First-principles data

Co-Rh-Au compound CoRh2Au (I-4m2)
functional: DFT-LDA
density of states N(E) averaged over approximately EF ± 0.2 eV: 1.887 states/eV per atom
mean magnitude of the group velocity on the Fermi surface: 2.104 10⁵ m/s
spin polarization near the Fermi level: -11.84 %
largest on-site spin moment: 1.825 Bohr magnetons

Pt2Si (Fm-3m)
functional: DFT (PBEsol)
density of states N(E) averaged over approximately EF ± 0.2 eV: 0.566 states/eV per atom
mean magnitude of the group velocity on the Fermi surface: 5.032 10⁵ m/s

Y-Pt-Au compound YPtAu2 (P4/mmm)
functional: optB86b-vdW
density of states N(E) averaged over approximately EF ± 0.2 eV: 0.662 states/eV per atom
mean magnitude of the group velocity on the Fermi surface: 4.753 10⁵ m/s

Pd-Rh-Al compound Pd2RhAl (P4/mmm)
functional: DFT (PBEsol)
density of states N(E) averaged over approximately EF ± 0.2 eV: 0.922 states/eV per atom
mean magnitude of the group velocity on the Fermi surface: 3.832 10⁵ m/s
G_VRH: 73.71 GPa
VRH Young's modulus: 197.8 GPa
elastic stiffness constant C11: 258.6 GPa
elastic stiffness constant C12: 194.1 GPa

HfZr2Cu (P4/mmm)
functional: HSE06 hybrid DFT
density of states N(E) averaged over approximately EF ± 0.2 eV: 0.578 states/eV per atom
mean magnitude of the group velocity on the Fermi surface: 3.186 10⁵ m/s

L21 VFe2Al
functional: WC
density of states N(E) averaged over approximately EF ± 0.2 eV: 0.111 states/eV per atom

ScNbB2 (Amm2)
functional: HSE06 hybrid DFT
density of states N(E) averaged over approximately EF ± 0.2 eV: 0.320 states/eV per atom
mean magnitude of the group velocity on the Fermi surface: 5.554 10⁵ m/s

calcium cobalt carbide Ca3CoC4 (C2/m), -0.5% biaxial strain in the (100) plane
functional: r2SCAN meta-GGA
density of states N(E) averaged over approximately EF ± 0.2 eV: 0.306 states/eV per atom
E_strain: 0.192 meV atom⁻¹
average in-plane normal stress (+ tensile, − compressive): -0.434 GPa

Ti-Cr-Ru-Ir compound TiCrRu5Ir (Amm2), at 12 GPa
functional: TM
density of states N(E) averaged over approximately EF ± 0.2 eV: 0.996 states/eV per atom

Pt-Pb compound Pt5Pb (Cmmm)
functional: HSE12s
density of states N(E) averaged over approximately EF ± 0.2 eV: 0.433 states/eV per atom

indium manganese vanadium hydride InMnVH6 (P312)
functional: DFT (PBEsol)
density of states N(E) averaged over approximately EF ± 0.2 eV: 0.233 states/eV per atom
spin polarization near the Fermi level: 61.83 %
G_VRH: 13.25 GPa
VRH Young's modulus: 36.44 GPa
elastic stiffness constant C11: 74.89 GPa
elastic stiffness constant C12: 56.38 GPa

Ni-Ag-Au compound Ni2AgAu (P2/m)
functional: r2SCAN+SOC
density of states N(E) averaged over approximately EF ± 0.2 eV: 0.912 states/eV per atom
largest on-site spin moment: 0.647 Bohr magnetons
maximum absolute m_orb over all atomic sites: 0.064 Bohr magnetons

ordered CaHf0.5Zr0.5As2 (P2/m), on the lattice of Ca2HfZrP4
functional: r2SCAN meta-GGA
density of states N(E) averaged over approximately EF ± 0.2 eV: 0.115 states/eV per atom

AgCuAl2 (P63mc)
functional: LDA (VWN)
density of states N(E) averaged over approximately EF ± 0.2 eV: 0.256 states/eV per atom

1T-TiSe2 (P-3m1), +1.2% uniaxial strain along [11-20]
functional: r2SCAN meta-GGA
density of states N(E) averaged over approximately EF ± 0.2 eV: 0.227 states/eV per atom
mean magnitude of the group velocity on the Fermi surface: 3.136 10⁵ m/s

Heusler NbNi2Ga (Fm-3m)
functional: HSEsol
density of states N(E) averaged over approximately EF ± 0.2 eV: 0.365 states/eV per atom
mean magnitude of the group velocity on the Fermi surface: 4.930 10⁵ m/s

lanthanum scandium phosphide LaScP2 (R-3m)
functional: HSE12s
density of states N(E) averaged over approximately EF ± 0.2 eV: 0.062 states/eV per atom

beta-WB (Cmcm), +2.4% uniaxial strain along [010]
functional: r2SCAN-L
density of states N(E) averaged over approximately EF ± 0.2 eV: 0.417 states/eV per atom
mean magnitude of the group velocity on the Fermi surface: 6.533 10⁵ m/s
E_strain: 5.408 meV atom⁻¹
stress along the uniaxial loading direction (positive for tension): 6.977 GPa

ordered YP0.25Sb0.75 (Cmmm)
functional: mBEEF
density of states N(E) averaged over approximately EF ± 0.2 eV: 0.104 states/eV per atom

Hf-Cu-Ni compound Hf2CuNi (Amm2)
functional: DFT-LDA
density of states N(E) averaged over approximately EF ± 0.2 eV: 0.967 states/eV per atom
mean magnitude of the group velocity on the Fermi surface: 2.290 10⁵ m/s

RhMn (Pm-3m)
functional: r2SCAN+SOC
density of states N(E) averaged over approximately EF ± 0.2 eV: 0.854 states/eV per atom
largest on-site spin moment: 3.718 Bohr magnetons
maximum absolute m_orb over all atomic sites: 0.017 Bohr magnetons
observed: RhMn (tetragonal CuAu (L1_0) type, P4/mmm): ordered moment = 2.3 μB (for Mn, 77 K, neutron diffraction)

cobalt boride CoB2 (P6_3/mmc), on the lattice of RuB2
functional: r2SCAN meta-GGA
density of states N(E) averaged over approximately EF ± 0.2 eV: 0.651 states/eV per atom

silver indium selenide AgInSe2 (R-3m), +1.5% biaxial strain in the (11-20) plane, other dimensions held
functional: TM
density of states N(E) averaged over approximately EF ± 0.2 eV: 0.231 states/eV per atom
mean magnitude of the group velocity on the Fermi surface: 3.334 10⁵ m/s

Nb3VSi2C2 (P3m1)
functional: optB88-vdW
density of states N(E) averaged over approximately EF ± 0.2 eV: 0.397 states/eV per atom

ordered TiCuIn0.5Ga0.5 (P-6m2)
functional: OFR2
density of states N(E) averaged over approximately EF ± 0.2 eV: 0.913 states/eV per atom

MgLaScCd (F-43m), +1% uniaxial strain along [100]
functional: r2SCAN meta-GGA
density of states N(E) averaged over approximately EF ± 0.2 eV: 1.120 states/eV per atom
mean magnitude of the group velocity on the Fermi surface: 2.611 10⁵ m/s
E_strain: 0.455 meV atom⁻¹
stress along the uniaxial loading direction (positive for tension): 0.584 GPa

barium tungsten arsenide BaWAs3 (C2/m), at 4.5 GPa
functional: HSE06 hybrid DFT
density of states N(E) averaged over approximately EF ± 0.2 eV: 0.224 states/eV per atom

hcp Hf
functional: HSE06 hybrid DFT
density of states N(E) averaged over approximately EF ± 0.2 eV: 0.495 states/eV per atom
mean magnitude of the group velocity on the Fermi surface: 5.488 10⁵ m/s

Nb-Pd compound NbPd2 (Immm), -2% biaxial strain in the (100) plane
functional: HSE06 hybrid DFT
density of states N(E) averaged over approximately EF ± 0.2 eV: 0.470 states/eV per atom
mean magnitude of the group velocity on the Fermi surface: 6.423 10⁵ m/s
E_strain: 12.31 meV atom⁻¹
average in-plane normal stress (+ tensile, − compressive): -6.610 GPa

platinum telluride Pt2Te (P6_3/mmc)
functional: BEEF-vdW
density of states N(E) averaged over approximately EF ± 0.2 eV: 0.489 states/eV per atom

Sc-Pd-Ga compound ScPd2Ga (P6_3/mmc)
functional: HSE06 hybrid DFT
density of states N(E) averaged over approximately EF ± 0.2 eV: 0.571 states/eV per atom

barium lanthanum zirconium oxide Ba2LaZrO6 (C2/m), at 4 GPa
functional: HSE06 hybrid DFT
density of states N(E) averaged over approximately EF ± 0.2 eV: 0.783 states/eV per atom